First-principles data

| compound | space group | functional | V/N [Å³ per atom] |
|---|---|---|---|
| RuCoIrNiSi8 | Pmm2, orthorhombic | GGA-PBEsol | 14 |
| BiSb3Se2Te3S | Cm, monoclinic | PET-OMAD-S+D3(BJ) (machine-learned potential) | 27 |
| Pb3ZrTiSnO9 | Pm, monoclinic | GGA-PBEsol | 14 |
| TiAl4 | Immm | CHGNet 0.3.0 (machine-learned potential) | 16 |